Simulation summary

## low-density a-InGaZnO4 model with ρ = 5.24 g·cm⁻³, O atom (bonded to 2 Ga and 1 Zn at 1.83 to 1.94 Å), pristine structure from quench run 6
DFT (r2SCAN) results
remark: such values missed their lab check; a learned potential made the glass
quadrupole coupling C_Q of ¹⁷O: 5.35 MHz
field-gradient asymmetry η: 0.54